Nb2Lu5LaO14 [C2/m] was studied in HSE06 (remark: doubtful: the cell and its end members may not have kept one structure), where its mixing enthalpy with respect to Cmcm La3NbO7 and Cmcm Lu3NbO7 equals -22.75 meV atom⁻¹.